DFT results

Task: estimate the r2SCAN meta-GGA result for the (010) surface plane of monoclinic Y$_{2}$O$_{3}$ (C2/m) (Y$_{2}$O$_{3}$ termination above Y$_{2}$O$_{3}$).
Answer: γ$_{surf}$ 1.6 J/m2
Experimentally, Y2O3 (monoclinic, C2/m) has a mean surface energy of 2.78 J/m² (surface enthalpy).